* CdHg<sub>2</sub>S<sub>3</sub> [Imm2], (100) slab, 8.3 Å slab: r2SCAN+SOC (remark: doubtful: it includes the strain energy of another functional's geometry) surface energy γ 0.30 J/m^2
* PtPdTeSe3 [Pc], (010) surface, 12.0 Å film: HSE06 (remark: doubtful: it includes the strain energy of another functional's geometry) surface energy γ 0.68 J/m^2
* Zr<sub>2</sub>Ge [P4/nmm], (001) slab, 7.7 Å slab: BEEF-vdW surface energy γ 1.76 J/m^2
* Sn<sub>5</sub>Se<sub>4</sub> [P2<sub>1</sub>/c], (010) slab, 5.7 Å slab: PBEsol surface energy γ 0.38 J/m^2
* ThCr2Si2-type SrCo<sub>2</sub>Si<sub>2</sub> [I4/mmm], (100) slab, 5.8 Å slab: HSE06 (remark: doubtful: it includes the strain energy of another functional's geometry) surface energy γ 1.70 J/m^2
* Y<sub>4</sub>N<sub>2</sub>S<sub>2</sub>Se [C2/m], (010) slab, 7.6 Å slab: r²SCAN surface energy γ 1.20 J/m^2
* LaSc<sub>2</sub>Al<sub>2</sub> [P4/mbm], (100) slab, 4.3 Å slab: PBEsol surface energy γ 1.41 J/m^2
* Hf<sub>2</sub>Zn<sub>3</sub> [Cmcm], (001) slab, 4.2 Å slab: HISS (remark: doubtful: it includes the strain energy of another functional's geometry) surface energy γ 1.68 J/m^2
* KSrRhH<sub>6</sub> [F-43m], (110) slab, 8.1 Å slab: rev-vdW-DF2 (remark: doubtful: it includes the strain energy of another functional's geometry) surface energy γ 0.52 J/m^2
* RuSn [Pm-3m], (110) slab, 18.1 Å slab: PBEsol surface energy γ 1.17 J/m^2
* Sr<sub>2</sub>Au<sub>2</sub>Sb [Immm], (010) slab, 9.9 Å slab: mBEEF (remark: doubtful: it includes the strain energy of another functional's geometry) surface energy γ 0.39 J/m^2
* CaPd<sub>2</sub>GaGe [P4/nmm], (100) slab, 6.2 Å slab: PBEsol surface energy γ 1.14 J/m^2